First-principles data

When the magnesium bromide (0001) [P-3m1]/scandium chloride (0001) [R-3] interface is calculated with r2SCAN+rVV10, the work of separation per unit area is 0.200 J/m2, the shortest interatomic distance across the interface is 3.74 Å and the interface dipole is 0.0767 eV.
We ran r2SCAN+rVV10 on the tantalum dioxide (110) [P42/mnm]/zinc sulfide (110) [F-43m] interface (remark: this method failed a lab check: work of separation) and found that its work of separation per unit area is 0.418 J/m2.
We ran r2SCAN+rVV10 on the magnesium fluoride (110) [P42/mnm]/lanthanum aluminate (110) [Pm-3m] interface and found that its work of separation per unit area is 1.32 J/m2, its shortest interatomic distance across the interface is 1.84 Å and its interface dipole is 0.801 eV.
When the rhodium (100) [Fm-3m]/vanadium monoboride (010) [Cmcm] interface is calculated with r2SCAN+rVV10, the work of separation per unit area is 5.86 J/m2, the shortest interatomic distance across the interface is 2.30 Å and the ΔΦ (Rh relative to VB) is 1.22 eV.
When the magnesium fluoride (110) [P42/mnm]/ditellurium pentoxide (001) [P21] interface, fit 2 is calculated with r2SCAN+rVV10, the work of separation per unit area is 0.750 J/m2, the shortest interatomic distance across the interface is 1.98 Å and the interface dipole is 0.841 eV.
When the Sr2Nb5O9 (001) [P4/mmm]/strontium hafnate (010) [Pnma] interface is calculated with r2SCAN+rVV10 (remark: this method failed a lab check: work of separation), the work of separation per unit area is 2.86 J/m2.
When the aluminum (100) [Fm-3m]/niobium nitride (100) [Fm-3m] interface is calculated with r2SCAN+rVV10, the work of separation per unit area is 1.50 J/m2, the shortest interatomic distance across the interface is 1.97 Å and the ΔΦ (Al relative to NbN) is 1.19 eV.
We ran r2SCAN+rVV10 on Cmcm ScSi(010) on P6/mmm ThIr5(0001) and found that its work of separation per unit area is 4.62 J/m2, its shortest interatomic distance across the interface is 2.29 Å and its ΔΦ (ScSi relative to ThIr5) is -2.81 eV.
We ran r2SCAN+rVV10 on the PdCoO2 (01-12) [R-3m]/zinc oxide (10-10) [P63mc] interface (remark: this method failed a lab check: work of separation) and found that its work of separation per unit area is 1.44 J/m2.
When the cadmium sulfide (10-10) [P63mc]/titanium dioxide (110) [P42/mnm] interface is calculated with r2SCAN+rVV10, the work of separation per unit area is 0.906 J/m2, the shortest interatomic distance across the interface is 2.23 Å and the interface dipole is 0.0816 eV.
When Pm-3m TbHg(110) on Fm-3m Cu(100), fit 3 is calculated with r2SCAN+rVV10, the work of separation per unit area is 2.62 J/m2, the shortest interatomic distance across the interface is 2.68 Å and the ΔΦ (TbHg relative to Cu) is -0.918 eV.
When the titanium dioxide (101) [P42/mnm]/calcium dialuminate (100) [C2/c] interface is calculated with r2SCAN+rVV10, the work of separation per unit area is 1.29 J/m2, the shortest interatomic distance across the interface is 1.84 Å and the interface dipole is 1.12 eV.
When Fm-3m NaI(100) on Pmn21 Te2SO7(010) is calculated with r2SCAN+rVV10, the work of separation per unit area is 0.199 J/m2, the shortest interatomic distance across the interface is 2.33 Å and the interface dipole is 0.218 eV.
When the copper(I) iodide (110) [F-43m]/copper indium diselenide (110) [I-42d] interface is calculated with r2SCAN+rVV10, the work of separation per unit area is 0.730 J/m2, the shortest interatomic distance across the interface is 2.33 Å and the interface dipole is -0.155 eV.
When Pm-3n V3Sb(111) on Pnma Pt2Ge3(100) is calculated with r2SCAN+rVV10, the work of separation per unit area is 4.18 J/m2, the shortest interatomic distance across the interface is 2.42 Å and the ΔΦ (V3Sb relative to Pt2Ge3) is -0.795 eV.
We ran r2SCAN+rVV10 on P63mc CdS(10-10) on P4mm PbTiO3(100) and found that its work of separation per unit area is 0.691 J/m2, its shortest interatomic distance across the interface is 2.25 Å and its interface dipole is 0.912 eV.
We ran r2SCAN+rVV10 on P42/mnm RuO2(110) on Pm-3m BaSnO3(100) (remark: this method failed a lab check: work of separation) and found that its work of separation per unit area is 1.59 J/m2.
When the tungsten mononitride (10-10) [P-6m2]/germanium dioxide (100) [P42/mnm] interface is calculated with r2SCAN+rVV10 (remark: this method failed a lab check: work of separation), the work of separation per unit area is 1.36 J/m2.
We ran r2SCAN+rVV10 on the tungsten carbide (10-10) [P-6m2]/cadmium (10-10) [P63/mmc] interface and found that its work of separation per unit area is 1.88 J/m2, its shortest interatomic distance across the interface is 2.32 Å and its ΔΦ (WC relative to Cd) is 1.47 eV.
When the PtCoO2 (01-12) [R-3m]/gallium oxide (100) [C2/m] interface is calculated with r2SCAN+rVV10 (remark: this method failed a lab check: work of separation), the work of separation per unit area is 1.63 J/m2.
We ran r2SCAN+rVV10 on Fm-3m PbS(100) on I4/m Ba2CaWO6(110) and found that its work of separation per unit area is 1.06 J/m2, its shortest interatomic distance across the interface is 2.33 Å and its interface dipole is 2.11 eV.
When the hafnium disulfide (0001) [P-3m1]/boron subarsenide (0001) [R-3m] interface is calculated with r2SCAN+rVV10, the work of separation per unit area is 1.21 J/m2, the shortest interatomic distance across the interface is 1.91 Å and the interface dipole is 1.30 eV.
When the germanium (110) [Fd-3m]/phosphorus (010) [Cmce] interface is calculated with r2SCAN+rVV10, the work of separation per unit area is 0.469 J/m2, the shortest interatomic distance across the interface is 2.42 Å and the interface dipole is 0.160 eV.
When the calcium oxide (100) [Fm-3m]/phosphorus (010) [Cmce] interface is calculated with r2SCAN+rVV10, the work of separation per unit area is 0.443 J/m2, the shortest interatomic distance across the interface is 3.23 Å and the interface dipole is -0.570 eV.
We ran r2SCAN+rVV10 on the lead titanate (100) [P4mm]/InGaAs2 (100) [P-4m2] [zincblende (110)] interface and found that its work of separation per unit area is 0.698 J/m2, its shortest interatomic distance across the interface is 2.22 Å and its interface dipole is -0.306 eV.
We ran r2SCAN+rVV10 on the yttrium fluoride (010) [Pnma]/tetraindium tritelluride (010) [Pnnm] interface and found that its work of separation per unit area is 0.214 J/m2, its shortest interatomic distance across the interface is 2.60 Å and its interface dipole is -0.0305 eV.
We ran r2SCAN+rVV10 on the ruthenium dioxide (101) [P42/mnm]/germanium dioxide (101) [P42/mnm] interface (remark: this method failed a lab check: work of separation) and found that its work of separation per unit area is 3.79 J/m2.
When Ta(110) on YOF(0001) (rhombohedral oxyfluoride structure) is calculated with r2SCAN+rVV10 (remark: this method failed a lab check: a work of adhesion's change between two substrates), the interface separation energy is 0.620 J/m2, the work of adhesion (capped at twice the metal surface energy) is 0.620 J/m2 and the angle of contact is 142 deg.
We ran r2SCAN+rVV10 on Fm-3m SrO(100) on Ia-3 Dy2O3(110) and found that its work of separation per unit area is 0.791 J/m2, its shortest interatomic distance across the interface is 2.26 Å and its interface dipole is -0.397 eV.
We ran r2SCAN+rVV10 on the V3B4 (001) [Immm]/strontium titanate (100) [Pm-3m] interface (remark: this method failed a lab check: work of separation) and found that its work of separation per unit area is 2.61 J/m2.
When the aluminum nitride (10-10) [P63mc]/SrMg2Bi2 (10-11) [P-3m1] interface is calculated with r2SCAN+rVV10, the work of separation per unit area is 1.49 J/m2, the shortest interatomic distance across the interface is 2.07 Å and the interface dipole is 0.538 eV.
We ran r2SCAN+rVV10 on the rhodium (111)–yttrium orthoaluminate (001) interface (remark: this method failed a lab check: a work of adhesion's change between two substrates) and found that its interface separation energy is 1.71 J/m2, its work of adhesion (capped at twice the metal surface energy) is 1.71 J/m2 and its angle of contact is 111 deg.